Simulation summary

* SiC (space group P63mc), Li interstitial at the Si core of the vacancy-type Frank partial, polytype 4H, Burgers vector b = 1/4[0001], line sense ⟨11-20⟩, fault lying in (0001), best core structure located, defects 12.3 Å apart along the core: r²SCAN nearest-neighbor distance of Li in bulk, q = +1 1.89 Å, Löwdin partial charge of Li in the bulk for the +1 charge state 0.79 e